Calculations on a (001)-cut slab of VSiO3 (about 10 Å thick (on the ordered crystal's own axes), with S for the outermost O) with HSE06 yield a net magnetization of 0.6 μ_B/atom. Calculations on ZrPdSi in P31m, trigonal with AM05 yield an electronic density of states near the Fermi level (within about 0.4 eV) of 0.503 states/eV per atom. Calculations on a Va(Nb)^0 center in Sr2FeNbO6 in P21/c, monoclinic (40-atom cell) with r2SCAN (remark: not the ground state) yield a net spin magnetization integrated over the cell of 15 μB and a maximum local spin moment of 3.719 μB. With HSE06, we obtain for a (110)-cut slab of TiTaMnIr (about 9 Å thick, with Pd for the outermost Ir) a computed band gap of 0.0 eV. Calculations on the (10-10) TaIrAl surface in P-62m, hexagonal (19.3 Å film) with HSE06 yield an electron work function of 4.6 eV. With HISS, we obtain for a Va(I)^0 center (site 2 of 2) in CuFeI4 in C2, monoclinic (36-atom cell) a computed energy separation between the highest filled and lowest empty states of 1.788 eV, a net spin magnetization integrated over the cell of 1 μB and a maximum local spin moment of 3.943 μB. With PET-OMat-S (machine-learned potential), we obtain for the (001) scheelite-type TmVO4 surface (5.5 Å film) an E_surf of 0.6 J/m2. With PBEsol, we obtain for TiSiO4 in Cmmm, orthorhombic a volume per atom of 9 Å³/atom. With HSE12s, we obtain for B2 PdCu in Pm-3m an electronic density of states near the Fermi level (within about 0.4 eV) of 0.230 states/eV per atom. Calculations on the (11-20) TiIr2RhAl4 surface in R-3m, rhombohedral (4.3 Å film) with r2SCAN (remark: not the ground state) yield an E_surf of 1.7 J/m2. With PBEsol, we obtain for a Va(Ni)^0 center (next to 4 Co and 8 Ni) in Co3Pd2Ni5 in Cm, monoclinic (30-atom cell, from the pure elements) an E_f of 1.8 eV. With optB88-vdW, we obtain for the (001) YRuO4 surface in P21/c, monoclinic (3.6 Å film) an electronic density of states near the Fermi level (within about 0.2 eV) of 0.812 states/eV per atom. Calculations on a C(N) center (4-fold site) in Li4Ca3Si2N6 in C2/m, monoclinic (1 in 12) with HLE17 yield a net spin magnetization integrated over the cell of 1 μB and a maximum local spin moment of 0.381 μB. With r2SCAN, we obtain for Sc4Ru2NiGa in R-3m, rhombohedral an electronic density of states near the Fermi level (within about 0.4 eV) of 0.500 states/eV per atom. Calculations on a (10-11) film of Cr2Pd2C (about 7 Å thick (on the ordered crystal's own axes)) with PBEsol+DMFT yield a largest persistent d-electron local moment in the paramagnet of 2.144 μB and a max. instantaneous d moment of 2.779 μB. Calculations on a neutral Tl vacancy in Tl2CuNiF6 in P4/mmm (30-atom cell, from the pure elements) with PBEsol (remark: not the ground state; doubtful) yield an E_f of 2.3 eV. With PET-OMat-S (machine-learned potential), we obtain for the (0001) Ta2Mo3 surface in R-3m, rhombohedral (18.5 Å film) an E_surf of 3.2 J/m2. With HSE06, we obtain for Sc2ZrCo3 in P4/mmm, tetragonal a volume per atom of 17 Å³/atom. With r2SCAN, we obtain for the (100) PtAuCuIn surface in I-4m2, tetragonal (9.9 Å film) (remark: doubtful) an electronic density of states near the Fermi level (within about 0.2 eV) of 0.372 states/eV per atom. With vdW-DF-C09, we obtain for a K(Sr) center in SrLu2O4 in Fddd, orthorhombic (1 in 4) a net spin magnetization integrated over the cell of 1 μB and a maximum local spin moment of 0.129 μB. With SG4, we obtain for a Pd(Sn)^0 center in Pd4Sn in Fdd2, orthorhombic (30-atom cell, Pd-rich) (remark: doubtful: it includes the strain energy of another functional's geometry) an E_f of 0.3 eV. Calculations on a Na(Ti) center in Ti2AlN in P63/mmc, hexagonal (1 in 16) with r2SCAN yield a cell length a of 2.995 angstrom, a cell length c of 13.67 angstrom, an average distance from the dopant site to its 3 nearest neighbors of 2.276 angstrom and an atomic volume change ΔΩ/Ω0 of 1.596 %. Calculations on a La(Ga)^0 center in LaScGa2 in P4/mmm, tetragonal (32-atom cell, from the pure elements) with PET-OMat-S (machine-learned potential) yield an E_f of 1.8 eV. With r2SCAN, we obtain for the (100) LaBi3 surface in I4/mmm, tetragonal (7.1 Å film) an electron work function of 3.9 eV. Calculations on the (11-20) ScHfN surface in P3m1, trigonal (8.0 Å film) with r2SCAN yield an E_surf of 2.0 J/m2. With HISS, we obtain for L12 TiPt3 in Pm-3m an electronic density of states near the Fermi level (within about 0.4 eV) of 0.320 states/eV per atom. Calculations on Ba substituting for La in La2AuIn8 in P4/mmm (1 in 8) with MACE-MPA-0 (machine-learned potential) yield a substitutional energy of 0.8 eV. With r2SCAN, we obtain for the (100) MgLa2Y surface in C2/m, monoclinic (10.5 Å film) a nearest-neighbor distance averaged over all atoms of 3.354 angstrom, a film thickness (nucleus to nucleus) of 8.096 angstrom and a shortest interatomic contact of 3.237 angstrom. Calculations on AgCu in P4/nmm with HSE06 yield an electronic density of states near the Fermi level (within about 0.2 eV) of 0.231 states/eV per atom. Calculations on Ir2CoZn in I-4m2, tetragonal with PBEsol yield a bulk modulus B0 of 282 GPa. Calculations on a Va(Ta)^0 center in Ta2TiO6 in P42/mnm, tetragonal (36-atom cell) with HSE06 yield an electronic density of states near the Fermi level (within about 0.4 eV) of 0.069 states/eV per atom, a spin polarization around the Fermi energy of 26.52 %, a net spin magnetization integrated over the cell of 3 μB and a maximum local spin moment of 0.754 μB. Calculations on TaCu2Al in P4mm, tetragonal with SevenNet-l3i5 (machine-learned potential) yield a lowest Γ-point phonon frequency excluding acoustic modes (imaginary reported as negative) of 112.6 1/cm.